Calculated properties

According to r2SCAN meta-GGA, Pt5Pd4Rh2 (space group C2/m) has an atomic volume of 15.0 A^3/atom.